- H-covered Si(001)-2×1, calculated in a cell of four dimers, reaction H* + H* → H2(g) (recombinative desorption) at the two atoms of one dimer (Si-H and Si-H), 1.18 nm² surface cell: RPBE//r2SCAN+rVV10 (remark: r2SCAN+rVV10 missed its lab check on barriers) activation energy E<sub>a</sub> 2.53 eV, reverse reaction barrier relative to the adsorbed product state 0.67 eV
- amorphous SiO<sub>2</sub> with 4.1×10¹⁴ OH/cm², reaction O-H* + AsH3 → O-AsH2* + H2, 1.45 nm² supercell: r2SCAN+rVV10 (remark: this method missed its lab check on barriers; one patch of a glass that a learned potential made; the slab has a lower form) activation barrier from the adsorbed state 2.70 eV, energy of the transition state with respect to the separated reactants 2.28 eV
- amorphous Si<sub>3</sub>N<sub>4</sub> with 4.3×10¹⁴ cm⁻² NH<sub>2</sub> and 4.3×10¹⁴ cm⁻² NH, reaction N-H* + ZrCl4 → N-ZrCl3* + HCl, 1.16 nm² supercell: optB88-vdW//r2SCAN+rVV10 (remark: r2SCAN+rVV10 missed its lab check on barriers; an unconfirmed saddle; its edge-sharing tetrahedra may be unusually reactive; one patch of a glass that a learned potential made; the slab has a lower form) activation barrier from the adsorbed state 1.10 eV, energy of the transition state with respect to the separated reactants -0.94 eV
- 2×1-reconstructed Si(001), otherwise H-terminated, reaction SiH2Cl2(g) → SiH2Cl* + Cl* (dissociative adsorption; SiH2Cl goes to the Ge atom and Cl to the Si atom) at the two atoms of one dimer (bare Si and bare Ge), 2.36 nm² surface cell: rev-vdW-DF2//r2SCAN+rVV10 (remark: r2SCAN+rVV10 missed its lab check on barriers) activation energy from the adsorbed state 0.18 eV, E<sub>TS</sub> − E(separated reactants) -0.23 eV, reverse activation barrier E<sub>a</sub>(rev) 1.65 eV, overall reaction barrier, maximum energy rise from any state to a subsequent state 0.18 eV